## CdVPd2 (P4/mmm, no. 123), keeping the MgVPd2 lattice
mBEEF results
density of electronic states g(E) within roughly 0.2 eV on either side of the Fermi level: 0.768 states/eV per atom
average Fermi velocity: 3.815 10⁵ m/s

## ZrGe (Cmcm, no. 63)
HSE12 results
density of electronic states g(E) within roughly 0.2 eV on either side of the Fermi level: 0.255 states/eV per atom
average Fermi velocity: 4.891 10⁵ m/s

## La4O (Pm-3m), -1.6% biaxial strain in the (110) plane
DFT (PBEsol) results
density of electronic states g(E) within roughly 0.2 eV on either side of the Fermi level: 1.038 states/eV per atom
ΔE vs. the undeformed cell: 5.014 meV atom⁻¹
average in-plane stress (tensile positive): -1.914 GPa

## TiTa3Si2 (Fmm2, no. 42), +1.5% biaxial strain parallel to (001)
DFT-LDA results
density of electronic states g(E) within roughly 0.2 eV on either side of the Fermi level: 0.639 states/eV per atom

## RhPt (R-3m, no. 166)
PBEsol+SOC results
density of electronic states g(E) within roughly 0.2 eV on either side of the Fermi level: 1.594 states/eV per atom

## MgMoNi2C (P4/mmm, no. 123), keeping the MgFeNi2C lattice
DFT-LDA results
density of electronic states g(E) within roughly 0.2 eV on either side of the Fermi level: 1.067 states/eV per atom
spin polarization near EF: 2.96 %
maximum site-projected spin moment: 0.255 Bohr magnetons

## TiTaGe (I4/mmm)
OFR2 results
density of electronic states g(E) within roughly 0.2 eV on either side of the Fermi level: 0.544 states/eV per atom

## Pb2Ge3 (R3m, no. 160), keeping the Sn2Ge3 lattice
DFT-LDA results
density of electronic states g(E) within roughly 0.2 eV on either side of the Fermi level: 0.139 states/eV per atom

## Ti6O (P-31m, no. 162), +2.4% strain applied along the [0001] axis
DFT-LDA results
density of electronic states g(E) within roughly 0.2 eV on either side of the Fermi level: 0.783 states/eV per atom
ΔE vs. the undeformed cell: 6.051 meV atom⁻¹
uniaxial stress (tension positive): 5.366 GPa

## Y2CuGa (P4/mmm, no. 123)
HISS results
density of electronic states g(E) within roughly 0.2 eV on either side of the Fermi level: 0.483 states/eV per atom
average Fermi velocity: 4.914 10⁵ m/s

## LaPtSi2 (R-3m)
r2SCAN meta-GGA results
density of electronic states g(E) within roughly 0.2 eV on either side of the Fermi level: 0.338 states/eV per atom
average Fermi velocity: 5.818 10⁵ m/s
Drude ħω_p (rms average over x, y and z): 4.128 eV
intraband plasma frequency ωp (E ∥ ab): 4.183 eV
unscreened plasma frequency along c: 4.017 eV
ρ × λ (directional average): 18.45 10⁻¹⁶ Ω m²

## Al4AsTe3 (I4/mmm)
DFT-LDA results
density of electronic states g(E) within roughly 0.2 eV on either side of the Fermi level: 0.306 states/eV per atom
arithmetic mean of the Voigt and Reuss shear moduli: 35.56 GPa
Young's modulus E in the Hill approximation: 90.66 GPa
elastic constant C11: 139.4 GPa
elastic constant C12: 30.41 GPa
elastic constant C13: 38.26 GPa

## V3C2N (Immm, no. 71), +1% biaxial strain parallel to (001)
DFT (PBEsol) results
density of electronic states g(E) within roughly 0.2 eV on either side of the Fermi level: 0.622 states/eV per atom
ΔE vs. the undeformed cell: 3.540 meV atom⁻¹
average in-plane stress (tensile positive): 6.555 GPa

## DyIrSi3 (I4mm)
DFT (PBEsol) results
density of electronic states g(E) within roughly 0.2 eV on either side of the Fermi level: 1.612 states/eV per atom
spin polarization near EF: -84.81 %
maximum site-projected spin moment: 4.660 Bohr magnetons
observed: ordered moment = 8.7 μB (for Dy, average moment, incommensurate modulated structure, 161Dy Mossbauer)

## Co2FePb (Fm-3m)
PBEsol+SOC results
density of electronic states g(E) within roughly 0.2 eV on either side of the Fermi level: 1.176 states/eV per atom
maximum site-projected spin moment: 2.949 Bohr magnetons
maximum on-site orbital magnetic moment (absolute value): 0.084 Bohr magnetons

## Nb2VRh (P4/mmm, no. 123), +3% biaxial strain parallel to (001)
DFT-LDA results
density of electronic states g(E) within roughly 0.2 eV on either side of the Fermi level: 0.950 states/eV per atom
average Fermi velocity: 2.928 10⁵ m/s

## Mn4Al3Si (P4/mmm, no. 123)
SCAN+rVV10 results
density of electronic states g(E) within roughly 0.2 eV on either side of the Fermi level: 0.751 states/eV per atom
spin polarization near EF: -55.94 %
maximum site-projected spin moment: 2.654 Bohr magnetons

## CsCdBi (P4/nmm), +1.8% shear strain between [100] and [001]
r2SCAN meta-GGA results
density of electronic states g(E) within roughly 0.2 eV on either side of the Fermi level: 0.097 states/eV per atom
ΔE vs. the undeformed cell: 0.175 meV atom⁻¹
shearing stress (τ): 0.083 GPa

## LaCdGa2Al (I-4m2, no. 119)
BEEF-vdW results
density of electronic states g(E) within roughly 0.2 eV on either side of the Fermi level: 0.516 states/eV per atom

## CrMoNi8 (P4/m, no. 83)
r2SCAN+SOC results
density of electronic states g(E) within roughly 0.2 eV on either side of the Fermi level: 1.104 states/eV per atom

## TiAuZn2 (F-43m, no. 216)
HSE06 hybrid DFT results
density of electronic states g(E) within roughly 0.2 eV on either side of the Fermi level: 0.386 states/eV per atom
average Fermi velocity: 5.309 10⁵ m/s

## W2TiSiC4 (P3m1, no. 156), +2% biaxial strain parallel to (0001)
r2SCAN+rVV10 results
density of electronic states g(E) within roughly 0.2 eV on either side of the Fermi level: 0.479 states/eV per atom

## AuSnBi (F-43m, no. 216)
HSE06 hybrid DFT results
remark: doubtful
density of electronic states g(E) within roughly 0.2 eV on either side of the Fermi level: 0.336 states/eV per atom

## Y3PdNiCuAl3 (P-6, no. 174)
MS2 results
density of electronic states g(E) within roughly 0.2 eV on either side of the Fermi level: 0.725 states/eV per atom

## TaAu (Cmcm, no. 63), keeping the TaPt lattice
TM results
density of electronic states g(E) within roughly 0.2 eV on either side of the Fermi level: 0.855 states/eV per atom
average Fermi velocity: 3.754 10⁵ m/s

## MnPtCu2 (I4/mmm, no. 139), +3% strain applied along the [110] axis
HSE06 hybrid DFT results
density of electronic states g(E) within roughly 0.2 eV on either side of the Fermi level: 0.268 states/eV per atom
spin polarization near EF: -24.33 %
maximum site-projected spin moment: 4.390 Bohr magnetons
ΔE vs. the undeformed cell: 5.640 meV atom⁻¹
uniaxial stress (tension positive): 4.112 GPa

## SrCuSi (P-6m2, no. 187), keeping the SrGaSi lattice
WC results
density of electronic states g(E) within roughly 0.2 eV on either side of the Fermi level: 0.618 states/eV per atom
average Fermi velocity: 4.806 10⁵ m/s

## B19 MoPt
LAK results
density of electronic states g(E) within roughly 0.2 eV on either side of the Fermi level: 0.593 states/eV per atom
average Fermi velocity: 4.368 10⁵ m/s

## Ag4Al (C2/m), on the lattice of Ag4In
TM results
density of electronic states g(E) within roughly 0.2 eV on either side of the Fermi level: 0.302 states/eV per atom

## VPdNi2Ge2 (P4mm, no. 99), at 15 GPa
r2SCAN+SOC results
density of electronic states g(E) within roughly 0.2 eV on either side of the Fermi level: 0.783 states/eV per atom

## dhcp Pd
LDA+SOC results
density of electronic states g(E) within roughly 0.2 eV on either side of the Fermi level: 2.065 states/eV per atom
average Fermi velocity: 2.436 10⁵ m/s

## Y2TiIn2 (Immm)
LAK results
density of electronic states g(E) within roughly 0.2 eV on either side of the Fermi level: 0.475 states/eV per atom
spin polarization near EF: 30.60 %
maximum site-projected spin moment: 1.283 Bohr magnetons